Computed values

GGA-PBEsol predicts that orthorhombic CoFeMnScC [Pmmm, No. 47] has an E_mix (ref. ScMnCo2C and ScMnFe2C, both P4/mmm) of -3.468 meV per atom.